crystal	space group	system	theory	result
beta-Ga2O3	-	complex formed by zirconium substituting for gallium and beryllium substituting for gallium (Zr_Ga–Be_Ga), q = +1, S = 1/2, 4-fold and 6-fold coordinated Ga sites with mean O–Ga distances of 1.84 and 2.00 Å, approximate C1 symmetry	r2SCAN on HSE06 geometries	net spin on all the Be atoms -0.01 electrons; net spin on all the Ga atoms -0.02 electrons; net spin on all the O atoms 1.03 electrons; net spin on all the Zr atoms 0.00 electrons
4H-SiC	P63mc	complex formed by vanadium substituting for silicon and beryllium substituting for silicon, 4H phase, S = 1/2 center at the Si h site and Si k site, net charge -2 e, local symmetry close to Cs	r2SCAN on HSE06 geometries	net spin on all the Be atoms -0.01 electrons; net spin on all the C atoms -0.07 electrons; net spin on all the Si atoms 0.07 electrons; net spin on all the V atoms 1.01 electrons